First-principles data

Within rev-vdW-DF2, FITl (#12) is found to have an energy of exfoliation of 15.9 meV/Å^2. Within r²SCAN+rVV10, Na4BaTe2 (R-3m) is found to have an energy of exfoliation of 39.2 meV/Å^2. GaIY (#164) was studied in r²SCAN+rVV10, where its energy of exfoliation equals 14.6 meV/Å^2. Ge₅PbTe₆ (#156) was studied in r²SCAN+rVV10, where its energy of exfoliation equals 50.7 meV/Å^2.